Calculated properties

Q: What does PBEsol give for Al3Ga5C6 [Pm]?
A: The formation energy is 0.3 eV per atom.

Task: estimate the optB88-vdW result for C6H10Br2N2Pt [#14] (remark: doubtful).
Answer: hole mass (harmonic mean over directions) 5.702 m_e

Q: What does r2SCAN give for beta-Mg2P2O7 [C2/m]?
A: The formation energy is -2.8 eV per atom.

Q: What does r2SCAN give for HfZr5Se6 [#189]?
A: The density is 6.783 g/cm³, the mean distance to the nearest neighbour is 2.619 Å, the lattice constant a is 6.663 Å, the lattice constant c is 7.057 Å and the mean distance from the Se site to its 5 nearest neighbours is 2.689 Å.

Q: What does MACE-MPA-0 (machine-learned potential) give for NaLi2CrO4 [#121]?
A: The lowest optical phonon at the zone centre (negative if imaginary) is 122.7 cm⁻¹.

Q: What does PET-MAD-S 1.6 (machine-learned potential) give for CaSn2S3 [P-3m1] (at 3 GPa)?
A: The volume is 23 Å³ per atom.

Q: What does PET-OMat-S (machine-learned potential) give for FeSeO [P21/c] (remark: without LO-TO splitting)?
A: The highest zone-center phonon frequency is 539 cm⁻¹.

Task: estimate the PBEsol result for BeHgCuTe3 [#44].
Answer: density of states within about 0.2 eV of the Fermi level 0.365 states/eV per atom

Q: What does r²SCAN+D3(BJ) give for C10H10F6ClN2P [#12] (remark: doubtful)?
A: The hole mass (harmonic mean over directions) is 6.617 m_e.

Q: What does r2SCAN give for Fr4Mg2TeSe3 [#8]?
A: The mean electron effective mass is 0.23 electron masses.

Q: What does PET-OMat-S (machine-learned potential) give for W2Ru5 [#166] (under biaxial strain of +1.2% in the (0001) plane)?
A: The energy relative to the unstrained cell is 6.990 meV/atom and the mean in-plane stress, positive in tension is 6.224 GPa.

Q: What does PBEsol give for Ta2Co2AlBi [#122]?
A: The mean electron effective mass is 0.95 electron masses.